Pb$_{2}$Hg$_{4}$Se$_{3}$S$_{3}$ (P1), +3% biaxial (001) strain at constant perpendicular cell length; r2SCAN; nearest-neighbor distance averaged over all atoms 2.635 Å; shortest S nearest-neighbour distance 2.566 Å; largest S–ligand distance in the first coordination shell 3.173 Å
Ga3PAsSb (P3m1), on the lattice of In3PAsSb; r2SCAN; nearest-neighbor distance averaged over all atoms 2.609 Å; Ga-site bond length averaged over the 4 nearest neighbours 2.684 Å
Cu$_{2}$GeS$_{2}$Se (Imm2), lattice fixed to that of Cu$_{2}$SiS$_{2}$Se; r2SCAN; nearest-neighbor distance averaged over all atoms 2.249 Å; Ge-site bond length averaged over the 4 nearest neighbours 2.316 Å
m-hafnium(IV) oxide, -3.6% uniaxial deformation along [100], cell otherwise fixed; r2SCAN; nearest-neighbor distance averaged over all atoms 2.042 Å; shortest O nearest-neighbour distance 2.010 Å; largest O–ligand distance in the first coordination shell 2.205 Å
SrBaO4 (C2), on the lattice of SrCaO4; r2SCAN (remark: doubtful); nearest-neighbor distance averaged over all atoms 1.754 Å
Zr$_{2}$SnPtS$_{8}$ (P3m1), lattice fixed to that of Zr$_{2}$SnPtSe$_{8}$; r2SCAN+D3(BJ); nearest-neighbor distance averaged over all atoms 2.559 Å; S-site bond length averaged over the 3 nearest neighbours 2.559 Å
TeSeO$_{6}$ (R$\bar{3}$), +2.4% uniaxial deformation along [0001], cell otherwise fixed; r2SCAN; nearest-neighbor distance averaged over all atoms 1.824 Å; shortest O nearest-neighbour distance 1.807 Å; largest O–ligand distance in the first coordination shell 1.943 Å
LaTaSi (P4/nmm), on the lattice of LaZrSi; r2SCAN; nearest-neighbor distance averaged over all atoms 2.904 Å; Ta-site bond length averaged over the 8 nearest neighbours 2.898 Å
Hg$_{2}$Zn$_{3}$S$_{2}$Se$_{3}$ (R3m), lattice fixed to that of Cd$_{2}$Zn$_{3}$S$_{2}$Se$_{3}$; r2SCAN; nearest-neighbor distance averaged over all atoms 2.438 Å; Hg-site bond length averaged over the 4 nearest neighbours 2.579 Å
MgSn5 (P-62m), +2.25% uniaxial strain along [0001], other dimensions held; PBEsol; nearest-neighbor distance averaged over all atoms 3.257 Å; largest Sn–ligand distance in the first coordination shell 3.367 Å
InGaAlN$_{3}$ (P3m1), +2% uniaxial deformation along [0001], cell otherwise fixed; r2SCAN; nearest-neighbor distance averaged over all atoms 1.959 Å; shortest In nearest-neighbour distance 2.099 Å; largest In–ligand distance in the first coordination shell 2.219 Å
Pt$_{5}$InAl$_{4}$ (P4/mmm), lattice fixed to that of Rh$_{5}$InAl$_{4}$; r2SCAN; nearest-neighbor distance averaged over all atoms 2.593 Å; first-shell ⟨d⟩ at the Pt site 2.694 Å